First-principles data

| Compound | Space group | Theory | Directionally averaged hole effective mass (harmonic mean) [m_e] |
|---|---|---|---|
| rhombohedral Zn3PbO4 | No. 160 | DFT (LDA) | 0.564 |